Calculations on BeHgS₂ (space group Cm, no. 8) (+1.5% biaxial strain in the (001) plane, other dimensions held) with HSE06 hybrid DFT yield a computed E_gap of 2.03 eV.
With r2SCAN meta-GGA, we obtain for Sc₇AlN₈ (space group P4/mmm, no. 123) a computed minimum direct band gap of 0.366 eV.